First-principles data

According to r²SCAN, a neutral rhodium vacancy (V$_{\mathrm{Rh}}$) in hexagonal close-packed elemental rhodium (supercell of 36 atoms) has a density of states within about 0.4 eV of the Fermi energy of 1.590 states/eV per atom.

According to HSE03, AsBeHSr (P4/nmm, #129) has a calculated widest band gap in the vicinity of the Fermi level of 1.538 eV and a calculated E$_{LUMO}$ − E$_{HOMO}$ of 1.538 eV.

According to PBEsol, FeGeMn$_2$ (F$\bar{4}$3m, #216) (remark: doubtful) has an enthalpy of formation of -0.19 eV atom⁻¹.

According to HSE06, Cd2GeTe4 (I-42m) (remark: doubtful: the result may have an error that comes from the set-up or the analysis) has an average electron effective mass of 0.32 mₑ.

According to vdW-DF2, phosphorus on the selenium site (P$_{\mathrm{Se}}$) in AgIn$_5$S$_4$Se$_4$ (P$\bar{4}$2m, #111) (1 out of 8) (remark: doubtful: it includes the strain energy of another functional's geometry) has a substitutional energy of 1.31 eV.

According to HSE06, a neutral Ga vacancy (site 1 of 3) in Ga5Al2As7 (Imm2) (28-atom cell) has a calculated E$_{LUMO}$ − E$_{HOMO}$ of 0.000 eV.

At the HSE06 level, a Ni$_2$PdPt(11$\bar{2}$0) slab (R3m, #160) (5.3 Å thick film) shows a calculated E$_{gap}$ of 0.00 eV.

At the HSE06 level, the (101) surface of ZrGeO4 (I41/a) (8.8 Å film) shows a VBM depth below vacuum of 7.16 eV.